DFT results

a-InGaZnO4 cooled at a rate of 3 × 10¹² K/s, In atom (bonded to 5 O; 3.39 Å from the defect) at an O vacancy holding one H (charge -1; as H on metal; the missing O was bonded to 3 Ga; nearest metals Ga at 1.9 Å, Ga at 2.4 Å, Ga at 2.5 Å, Ga at 2.7 Å and Zn at 3.4 Å); r2SCAN (remark: such values missed their lab check, which had only other elements; a learned potential made the glass; it may ionize in a larger cell; metals trap two of the electrons, and in HSE06 such forms are almost never as stable as charge +1); quadrupole coupling C_Q of ¹¹⁵In -357 MHz; field-gradient asymmetry η 0.89